First-principles data

[DD-PBE0] F interstitial defect in a low-density amorphous InGaZnO4 network (5.24 g cm⁻³) (remark: a learned potential made the glass; not checked against measurements; a lower hop is often missed; one hop doesn't show how mobile it is): standard deviation across sites of the lowest single-hop activation energy of F, charge -1 = 0.51 eV